Simulation summary

- low-density non-crystalline InGaZnO4 (mass density 5.53 g/cm³), Ga atom (bonded to 4 O; 3.93 Å from the defect) at an O vacancy (charge +2; the missing O was bonded to 1 In, 1 Ga and 1 Zn; nearest metals Zn at 2.4 Å, In at 2.5 Å, Ga at 2.7 Å, Zn at 3.0 Å and In at 3.2 Å): r²SCAN (remark: such values missed their lab check; a learned potential made the glass) gallium-71 quadrupolar coupling C_Q 18.0 MHz, η (EFG) 0.70